Computed values

## (110)-oriented Sn2S3Se surface (space group Imm2, No. 44), 10.5 Å film
HSE06@PBE results
IP: 6.42 eV